Calculated properties

According to PBEsol on HSE06 geometries, a nearest-neighbor Au_{Si}–Fᵢ pair in elemental silicon (charge -1, spin 1/2, about Cs symmetry, nucleus: Si with 4 Si at 2.36 Å, 3.8 Å from the atom with the most spin, mean of 2 alike) (remark: a mean over unlike nuclei or directions; sensitive to the k-mesh) has a net unpaired spin inside the atomic Voronoi polyhedron of 0.016 electrons.
According to r2SCAN on HSE06 geometries, a vacancy of C next to a vacancy of C in 4H-SiC (P63mc) (4H polytype, charge -1, spin 1/2, on the quasi-cubic site of C and the quasi-cubic site of C, about C1 symmetry, nucleus: Si with 3 C at 1.88 to 1.89 Å, with the most spin) has a net unpaired spin inside the atomic Voronoi polyhedron of 0.375 electrons.